Computed values

[LAK on r²SCAN geometries] InGaZnO₄ in a low-density amorphous state at 4.75 g/cm³, O atom (neighbours Ga at 1.91 Å (which has 3 O), Zn at 1.95 Å (3 O), Zn at 1.97 Å (4 O), In at 2.35 Å (5 O); 2.85 Å from the defect) at an O vacancy (charge +1; the missing O was bonded to 1 In, 2 Ga and 1 Zn; nearest metals Ga at 1.9 Å, Ga at 2.1 Å, In at 2.3 Å, Zn at 2.5 Å and Ga at 2.9 Å) (remark: not checked against measurements; a learned potential made the glass; this form is never the stable one in HSE06): ¹⁷O isotropic hyperfine coupling constant = -94.0 MHz, smallest-magnitude principal value of the ¹⁷O hyperfine tensor = -87.0 MHz, ¹⁷O hyperfine principal value (intermediate in magnitude) = -87.0 MHz, oxygen-17 principal hyperfine parameter A of largest magnitude = -109 MHz
[HSE06] alpha-quartz SiO2 (space group P3221), As on Si's site next to B on Si's site, charge -1, spin 1/2, about C1 symmetry, nucleus: As with 4 O at 1.75 to 1.89 Å, part of the defect and with the most spin (remark: this charge is never the stable one; the isotropic part lacks core polarization; in a test radical the isotropic part was over 25% off the all-electron value): ⁷⁵As A-tensor principal value closest to zero = 3589 MHz, ⁷⁵As principal hyperfine coupling constant of intermediate magnitude = 3640 MHz, ⁷⁵As hyperfine principal component A_zz (largest in magnitude) = 3861 MHz